Calculated properties

Sn-O bond breaking (Sn-oxo resist model cluster: Sn(CH3)(OH)2-OSn(OH)2CH3, reagent: HCl, solvent: water), 3 more waters included explicitly, 1 mol dm⁻³ etchant with its components already associated, metal first takes up the new ligand; r²SCAN-D4/SMD//B3LYP-D4 (remark: this method missed its lab check; includes the metal's uptake of water; the metal may hold too few waters; forms with a further bridge, which can be much lower, were left out); G(reactant complex) − G(separated reactants) at 25 °C: -34.0 kJ mol⁻¹; Gibbs energy of activation for TS1 measured from the separated reactants (Sn-Cl formation and H transfer, 25 °C): -7.9 kJ mol⁻¹; Gibbs free energy of the intermediate (bond intact, new non-water ligand on the metal) relative to the separated reactants at 25 °C: -68.9 kJ mol⁻¹; relative Gibbs energy of the post-reaction complex (25 °C, separated reactants as zero): -52.8 kJ mol⁻¹
the gas-phase ion-pair formation e⁻ + SiCl3I → SiCl2I⁺ + Cl⁻ + e⁻; CCSD(T)//ωB97X-D3(BJ) (remark: not checked against measurements); thermochemical threshold at 0 K: 8.58 eV
hexafluoroacetylacetone (enol) adsorbed on amorphous Si3N4 with 4.3 NH2 and 4.3 NH per nm², associative (non-dissociative) adsorption at 0.86 nm⁻²; HSE06-D3//r²SCAN+rVV10 (remark: not checked against measurements; one small patch, and a learned potential made the glass; the surface is metastable, as it has a lower form; at best metastable, as a reacted form is lower in r2SCAN+rVV10); adsorption energy (negative if bound): -0.67 eV
thiophene adsorbed on Si0.5Ge0.5(100)-(2×1), with one H on each dimer atom, associative (non-dissociative) adsorption at 0.82 nm⁻²; rev-vdW-DF2//r²SCAN+rVV10 (remark: not checked against measurements; one random arrangement of the alloy); adsorption energy (negative if bound): -0.30 eV
monoclinic hafnium(IV) oxide (P21/c, No. 14), (H_i–N_i) defect complex, lowest-energy structure taken separately for each charge; r2SCAN (remark: the pair may not be bound; the supercell may bias an open shell's anisotropy; not checked against measurements); formation energy shift per percent of tensile biaxial (001) strain, q = +3, at EF = EV: -112 meV/%; formation energy change per unit tensile strain under [100] uniaxial stress, q = +3, EF at the valence band maximum: 19 meV/%
amorphous phase of In-Ga-Zn-O with 3:1:2 cation stoichiometry, O atom (bonded to 3 In and 1 Zn at 1.97 to 2.32 Å), defect-free, melt-quenched sample 7; r²SCAN with semicore states (remark: such values missed their lab check; a learned potential made the glass); ¹⁷O C_Q: -3.83 MHz
nitrogen vacancy near the Al2O3/GaN(0001) interface, 1.5 Å inside GaN from interface 1, Al2O3/GaN on the (0001) Ga face; TASK (remark: one site in one model; a metastable level in HSE06; the defect moves or rebonds away from this site; includes a wider rearrangement of the stack; the same calculation in HSE06 missed its lab check); E(+3/+2) − EV, with EV of GaN: 1.40 eV; E(+2/+1) − EV, with EV of GaN: 0.58 eV
ordered Hf0.5Zr0.5O2 (Pc, No. 7), (V_O–V_Zr) defect complex, polar orthorhombic phase, Hf and Zr in alternate (001) planes, charge -3, spin 1/2, on the O site with 1 Hf and 2 Zr at a mean 2.11 Å, about C1 symmetry, nucleus: O with 2 Hf at 2.13 to 2.22 Å and 2 Zr at 2.13 to 2.26 Å, 5.59 Å from the atom with the most spin; HSE06; ¹⁷O A_iso: -13.2 MHz; A_dip(¹⁷O) (A∥ = A_iso + 2A_dip): -1.06 MHz; CQ(¹⁷O): -1.40 MHz; η_EFG: 0.13; spin-up minus spin-down electron count in the atom's Voronoi cell: 0.010 electrons; integrated s spin density inside the atomic PAW sphere: 0.001 electrons
the reaction CH3CH2CH2* → CH3CHCH2* + H* on Rh(211); optB88-vdW//rev-vdW-DF2 (remark: not checked against measurements); ΔEr (each adsorbed species calculated separately): -0.47 eV
amorphous indium-gallium oxide (3:1 In:Ga), Ga atom (bonded to 4 O; 3.91 Å from the defect) at an O vacancy holding one H (charge +1; as H on metal; the missing O was bonded to 1 In and 2 Ga; nearest metals Ga at 2.1 Å, In at 2.3 Å, Ga at 2.7 Å, Ga at 3.3 Å and In at 3.5 Å); HSE06 on r²SCAN geometries (remark: such values missed their lab check; a learned potential made the glass); ⁷¹Ga quadrupolar coupling constant C_Q: 33.3 MHz
*CH3CH2CH2 → *CH3CH2CH + *H over Mo(110); harmonic transition-state theory on r²SCAN+rVV10//rev-vdW-DF2 (remark: the same calculation in rev-vdW-DF2 missed its lab check on barriers); log10 of the rate constant of the forward reaction in s⁻¹ at 200 °C: 7.7; log10 of the rate constant of the forward reaction in s⁻¹ at 300 °C: 8.7; log10 of the rate constant of the forward reaction in s⁻¹ at 400 °C: 9.3; 300 °C reverse rate constant per site at unit coverages, log10(k/s⁻¹): 3.9
CH3N(CH3)CH2CHNCH3 adsorbed on Ni/Si-terminated NiSi(111); detailed balance with unit sticking on RPBE//rev-vdW-DF2 (remark: the same calculation in rev-vdW-DF2 missed its lab check on binding energies); log10 k_des (s⁻¹) at 200 °C: 10.3; log10 k_des (s⁻¹) at 300 °C: 12.0; log10 k_des (s⁻¹) at 400 °C: 13.2
amorphous TiO2 with 4.1 OH per 100 Å² of surface, reaction C4H9S* + H2O → BuSH + OH* at a full inhibitor layer of butanethiol (bound by BuSH + OH* → C4H9S* + H2O; 2.7 per nm²), at a gas pressure of 10 Pa, in a 1.46 nm² simulation cell; transition-state theory on HSE06-D3(BJ)//r²SCAN+rVV10 (remark: r2SCAN+rVV10 missed its lab check on layers' densities and losses; one patch of a glass that a learned potential made); activation energy for reaction out of the adsorbed state from the Arrhenius equation at 250 °C: 0.50 eV; decadic logarithm of the rate coefficient in s⁻¹ for reaction out of the adsorbed state at 250 °C: 7.6; log10(k_−1/s⁻¹) for the reverse step at 250 °C: 7.0; Arrhenius desorption energy E_des of the gaseous product, T = 250 °C: 0.93 eV; common logarithm of k_des in s⁻¹ for the volatile product at 250 °C: 8.3; log10 of the probability of reaction per gas-surface collision at 250 °C: -2.3
initially bare Ir(111), after adsorbing 11.8 I per nm², removal of one surface atom as IrI3(g), 0.76 nm² cell; rev-vdW-DF2//r²SCAN+rVV10 (remark: not checked against measurements; a rebuilt layer, which a real surface needn't reach; an upper bound); energy of removal at the most favourable site found, using surface ligands where any are needed: 3.07 eV
polar orthorhombic (Pca21) HfO2 with 12.5% Ce on the cation sites, the dopants filling adjacent cation planes in turn, normal to the b axis, σ = 0, Hf28Ce4O64 simulation cell, monodomain, direction 1 = longest axis, direction 3 = +P defined from the fluorite structure; PBEsol (remark: not checked against measurements); elastic constant C11: 361 GPa; elastic constant C22: 384 GPa; elastic constant C33: 376 GPa; elastic constant C23: 136 GPa; elastic constant C13: 123 GPa; elastic constant C12: 147 GPa
clean NiAl(110) surface, O atom (bonded to S, and to Al of the surface) of intact adsorbed SO2, at a coverage of 1.08/nm²; r²SCAN ΔSCF on r²SCAN+rVV10 geometries (remark: not checked against measurements); ΔEB(O 1s) relative to S-bonded O in SO2 gas with the surface's pre-adsorption work function added: -4.15 eV; O 1s initial-state shift vs. S-bound O in SO2(g), adsorbate-free surface work function added: -0.68 eV; electronic relaxation part of the work-function-corrected oxygen 1s XPS shift vs. O attached to S in SO2 vapour (Φ of the adsorbate-free surface added): -3.47 eV
Ir_3/ZrN(100) (clean surface), lowest-energy geometry found, no chemical reaction with the support; r²SCAN+rVV10 (remark: this method missed its lab check; the program warned about an electronic state); energy per atom to break the cluster up completely into isolated adatoms on the surface: 0.45 eV; E_(N−1) + E1 − EN (adsorbed clusters and isolated adatom): 0.78 eV; formation energy per atom relative to the bulk metal: 1.38 eV; energy released per atom on forming the adsorbed cluster from free gas-phase atoms (positive if exothermic): 6.20 eV
amorphous phase of In-Ga-Zn-O with 2:1:1 cation stoichiometry, In atom (bonded to 5 O and 1 H; to 6 O without the defect; 2.04 Å from the defect) at an O vacancy holding one H (charge +1; as H on metal; the missing O was bonded to 1 In, 1 Ga and 1 Zn; nearest metals Zn at 1.7 Å, In at 2.1 Å, Ga at 2.5 Å, Ga at 3.0 Å and Zn at 3.6 Å); r2SCAN (remark: not checked against measurements; a learned potential made the glass; includes a lasting rearrangement of the glass; without the cell's charged background, about 0.2 eV higher per unit of positive charge; with the core hole its sign may differ); In 1s BE shift (initial state only) vs. mean In BE of the defect-free film: -0.02 eV; initial-state In 1s core-level binding energy shift relative to the same atom in the defect-free structure: 0.67 eV
amorphous SiO2 with 4.1 OH per 100 Å² of surface, reaction AsH3 → AsH2* + H* (with the H going to the surface's O, opening one of the surface's Si-O bonds), 1.45 nm² periodic slab model; rev-vdW-DF2//r²SCAN+rVV10 (remark: r2SCAN+rVV10 missed its lab check on barriers; one patch of a glass that a learned potential made; the slab has a lower form); Ea from the adsorbed state: 2.16 eV; TS energy relative to separated reactants: 1.76 eV
gas-phase dissociative electron attachment e⁻ + HCOF → FCO⁻ (much stretched) + H; CCSD(T)//ωB97X-D3(BJ) (remark: not checked against measurements); thermochemical threshold at 0 K: 1.93 eV
bare α-Al2O3(0001), recoil ejection of Al from the surface, PKA: outermost Al with 3 Al–O bonds to the surface, E_PKA = 16.96 eV, direction: outward normal, cell: 1.37 nm², temperature: 0 K, one trajectory; r²SCAN molecular dynamics; peak restoring force on Al: 9.19 eV/Å; vertical rise Δz of Al at maximum force: 1.16 angstrom; angle between the flight direction and the surface normal as the Al comes clear: 0 deg; lateral translational energy of Al upon detachment from the surface: 0.00 eV; slab kinetic energy as the Al atom clears the surface: 0.98 eV; max atomic displacement (slab atoms, at the time of Al escape): 0.25 angstrom
amorphous phase of In-Ga-Zn-O with 1:3:6 cation stoichiometry, Ga atom (bonded to 4 O at 1.81 to 1.91 Å), defect-free, melt-quenched sample 4; LAK on r²SCAN geometries (remark: such values missed their lab check; a learned potential made the glass); ⁷¹Ga quadrupolar coupling constant C_Q: 19.8 MHz
cobalt monosilicide (P213, No. 198), F_i; r2SCAN (remark: not checked against measurements; it's magnetic in only some functionals); relative formation energy of F (most stable site = 0) under extreme Co-rich conditions, at which a native defect forms at no energy cost: 2.27 eV; relative formation energy of F (most stable site = 0) under extreme Si-rich conditions, at which a native defect forms at no energy cost: 2.51 eV; formation energy above that of the most favorable F site, for chemical potentials at the middle of their allowed range: 1.67 eV
a-InGaZnO4 (cooling rate 3 K/ps), Ga atom (bonded to 5 O; 2.63 Å from the defect) at interstitial H (charge -1; as a hydroxyl; nearest metals Ga at 2.4 Å, Ga at 2.5 Å, Zn at 2.5 Å, Ga at 2.6 Å and In at 2.7 Å); LAK on r²SCAN geometries (remark: such values missed their lab check; a learned potential made the glass; metals trap two of the electrons, and in HSE06 such forms are almost never as stable as charge +1; includes a lasting rearrangement of the glass); ⁷¹Ga quadrupolar coupling constant C_Q: -8.5 MHz
carbon (Fd-3m, No. 227), B_C; DD-RSH-CAM (remark: this charge state isn't settled); shortest B–C bond length, q = +1: 1.56 angstrom; off-center displacement of B (charge state +1): 0.03 angstrom
silicon carbodiimide nitride (Aea2, No. 41), B_N, site 8b, first coordination shell 1 × C, average site–C distance 1.21 Å; HSE06 (remark: the carriers may be the host's own; a charge may not be stable; the host's gap may be too narrow); (-1/-2) thermodynamic transition level above the valence band edge: 4.64 eV; (-1/-2) thermodynamic transition level below the conduction band edge: 1.17 eV
polar orthorhombic (Pca21) Hf0.5Zr0.5O2 with Al on 12.5% of the cation sites, Ce on 6.25% of the cation sites and compensating vacancies on 3.12% of the O sites, stress-free, one quasi-random Hf13Zr13Al4Ce2O62 cell; r²SCAN+rVV10 (remark: not checked against measurements); lattice constant a: 5.249 angstrom; lattice parameter b: 4.996 angstrom; lattice constant c: 5.073 angstrom
indium mononitride, H_N; r2SCAN; net atomic charge of H from Bader analysis, defect charge state +2: -0.55 e
a Si dangling bond (backed by two Si and one O) near the interface of SiO2 on Si(001) under 1.5% biaxial tension, 0.8 Å into the Si from interface 2; HISS (remark: one site in one model; the same calculation in HSE06 failed its lab check); effective correlation energy U_eff at charge state 0: 1.07 eV
bare Al(111), O atom (bonded to C, and to Al of the surface; accepting an H bond from O) of intact adsorbed acetylacetone (enol), coverage 0.91 per nm²; r²SCAN ΔSCF on r²SCAN+rVV10 geometries (remark: not checked against measurements); core-level O 1s binding-energy shift (relative to O bonded to C in gaseous Hacac, after adding the adsorbate-free surface's work function): -1.73 eV; initial-state part of the O 1s shift (relative to O bonded to C in gaseous Hacac, after adding the adsorbate-free surface's work function): 0.58 eV; final-state (screening) part of the O 1s shift (relative to O bonded to C in gaseous Hacac, after adding the adsorbate-free surface's work function): -2.31 eV
amorphous indium-zinc oxide (2:1 In:Zn), O atom (bonded to 2 In and 2 Zn; 3.43 Å from the defect) at an O vacancy holding two H (charge +2; as one H on metal and a hydroxyl; the missing O was bonded to 2 In and 2 Zn; nearest metals In at 2.0 Å, Zn at 2.1 Å, In at 2.7 Å, Zn at 3.3 Å and Zn at 3.4 Å); HSE06 on r²SCAN geometries (remark: such values missed their lab check; a learned potential made the glass); ¹⁷O C_Q: 3.03 MHz
H-terminated Si(100)-(2×1), one H per surface dimer atom, acetic acid adsorbed, at a gas pressure of 10 Pa, in a 1.18 nm² simulation cell; transition-state theory on ωB97M-V//r²SCAN+rVV10 (remark: not checked against measurements); log10 θ_mol,eq (fractional, non-reactive) at 250 °C: -8.2